amorphous InGaZnO4 surface with OH at an areal density of 6.9 nm⁻², surface Ga atom (bonded to 4 O, and to Cl of the adsorbate; 2.0 Å below the adsorbate-free surface's top heavy atom) beside reacted TaCl5 (split into Cl4Ta (on In and O) and Cl (on Ga)), coverage 0.86 per nm² by r²SCAN+rVV10 (remark: one small patch, and a learned potential made the glass; the surface is metastable, as it has a lower form; other products may be lower) -> Ga-O bond length (min) 1.87 angstrom, maximum Ga–O bond length 2.01 angstrom, gallium–chlorine bond distance to the adsorbate 2.29 angstrom
methylated amorphous SiO2 as a model for SiOCH, with 2.8 Si–CH3 nm⁻² and 1.4 OH nm⁻², phenylphosphonic acid adsorbed, 1.45 nm² cell by transition-state theory on optB88-vdW//r²SCAN+rVV10 (remark: not checked against measurements; one patch of a glass that a learned potential made; the slab may have a lower form) -> Arrhenius Ea for molecular desorption at 250 °C 1.54 eV, common logarithm of k_des in s⁻¹ for the molecularly adsorbed species leaving intact at 150 °C 0.9, common logarithm of k_des in s⁻¹ for the molecularly adsorbed species leaving intact at 250 °C 4.4, common logarithm of k_des in s⁻¹ for the molecularly adsorbed species leaving intact at 350 °C 6.8, common logarithm of k_des in s⁻¹ for the molecularly adsorbed species leaving intact at 450 °C 8.5